{"formula": "the gas-phase dissociation Sc(MeCp) → Sc + MeCp", "xc": "B2GP-PLYP-D3(BJ)//ωB97X-D3(BJ)", "remark": "not checked against measurements", "D_0 [eV]": 3.43}
{"formula": "a-SiO2 surface covered with fluorine at 4.1 atoms/nm²", "case": "inhibitor layer of aniline (bound by aniline + F* → C6H6N* + HF), 1.45 nm² cell", "xc": "r²SCAN+rVV10", "remark": "this method missed its lab check on layers' densities and losses; one patch of a glass that a learned potential made; the slab has a lower form; this layer may not form", "ΔE per molecule added, θ = 0 → 0.7 nm⁻² [eV]": 0.64, "ΔE per molecule added, θ = 0.7 → 1.4 nm⁻² [eV]": 0.37, "ΔE per molecule added, θ = 1.4 → 2.1 nm⁻² [eV]": 0.56, "ΔE per molecule added, θ = 2.1 → 2.8 nm⁻² [eV]": 0.57}
{"formula": "O vacancy near the interface of HfO2/SiO2 on the Si(001) substrate", "case": "1.1 Å into the amorphous HfO2 from interface 2, the first interface of SiO2 with HfO2, total charge 0, reaction: the O vacancy + H2 → 2 H on its cations", "xc": "r2SCAN", "remark": "one path at one site in one model; the start was held apart, and is no minimum; the H2 is bound to the site; not checked against measurements", "reaction energy (negative = exothermic) [eV]": -2.48}
{"formula": "isolated slab with 8 metal-atom layers built from bulk ferroelectric Pca21 HfO2 in the (011) orientation", "case": "polar axis c, with 1 HF taken up on each face per 37 Å² cell", "xc": "r²SCAN on r²SCAN+rVV10 geometries", "remark": "not checked against measurements; includes the effect of the field from its faces' net charge; it may have no barrier to the lower form; only metastable", "surface excess energy per unit area relative to the parent crystal and gaseous HF at 0 K, averaged over both sides [J m⁻²]": 0.761, "energy above the monoclinic bulk (space group P21/c), with HF referenced to the free molecule at 0 K [meV per cation]": 282.1}
{"formula": "diamond cubic Si", "case": "chromium on a lattice site (Cr_Si), charge 0, spin 1, about Td symmetry, nucleus: Si with 4 Si at 2.35 to 2.36 Å, 3.87 Å from the atom with the most spin, mean of 12 alike", "xc": "r²SCAN on HSE06 geometries", "remark": "may be spin-contaminated; the isotropic part lacks core polarization", "²⁹Si isotropic hyperfine coupling constant [MHz]": -8.24, "axial spin-dipolar term b of the ²⁹Si A-tensor (A∥ = a_iso + 2b) [MHz]": 0.00}
{"formula": "InGaZnO4", "sg": "P2/m", "case": "aluminum-for-gallium substitution paired with an oxygen vacancy (Al_Ga–V_O), with its cations ordered, on the O site with 1 Ga + 3 In neighbours at a mean 2.15 Å, net spin 0 μB at charge +2 and 1 μB at charge +1", "xc": "HSE06", "remark": "one charge is never the lowest (negative U); the pair isn't bound at some charges; such energies were too low in their lab check", "vertical photoionisation energy for electron release from charge state +1 [eV]": 1.09, "vertical emission energy for radiative capture of a hole by the defect in charge state +1 [eV]": 1.93}
{"formula": "the aqueous cleavage of the Ge-Sn bond of GeF3-SnH3 (a cluster model of GeSn) by water", "case": "3 further explicit waters, in pure water, an alternative to the lowest path found, associative path", "xc": "PBE0-D3(BJ)/SMD//B3LYP-D4", "remark": "this method missed its lab check", "Gibbs free energy barrier at 25 °C (largest rise from the reactants or any preceding minimum) [kJ/mol]": 169.3}
{"formula": "reaction Ru(chd)(CO)2* → Ru(chd)(CO)* + CO* on Ru(10-11)", "case": "chd: 1,3-cyclohexadiene", "xc": "harmonic transition-state theory on r²SCAN+rVV10//rev-vdW-DF2", "remark": "the same calculation in rev-vdW-DF2 missed its lab check on barriers; no saddle was found on the path", "log10 of the rate constant of the forward reaction in s⁻¹ at 200 °C": 11.4, "log10 of the rate constant of the forward reaction in s⁻¹ at 300 °C": 12.0, "log10 of the rate constant of the forward reaction in s⁻¹ at 400 °C": 12.4, "log₁₀(k_−1/s⁻¹), reverse step, per site with θ = 1 for each reacting adsorbate, T = 300 °C": 4.7}
{"formula": "the aqueous cleavage of the Si-N bond of Si(OH)3-NHSiH3 (a cluster model of silicon nitride) by acid hydrolysis with H3O⁺", "case": "3 further explicit waters, etchant at 1 mol/L, associative path", "xc": "r²SCAN-D4/SMD//B3LYP-D4", "remark": "this method missed its lab check; in ωB97M-V/SMD it lies below a neighboring minimum, so is no barrier from that side", "relative Gibbs energy of TS2 (hydrogen transfer, 25 °C, separated reactants as zero) [kJ/mol]": 21.1}
{"formula": "bare WC(0001), ending in W", "case": "surface W atom (bonded to 3 C; level with the surface's top heavy atom; one of 12 alike)", "xc": "r²SCAN+rVV10", "W–C bond length [Å]": 2.16}
{"formula": "Zr2Ni2Sn", "sg": "P4/mbm", "case": "r2SCAN structure", "xc": "PBEsol", "v_F (Fermi-surface average) [×10⁵ m/s]": 4.18}
{"formula": "antiparallel bilayer of BN in Ab Ac stacking", "case": "sites lettered from the bottom, anions in capitals", "xc": "rev-vdW-DF2", "remark": "not checked against measurements; sensitive to the choice of valence shells", "energy relative to Ab Ba stacking [meV per unit cell]": 23.02, "interlayer distance between facing atomic planes [Å]": 3.532}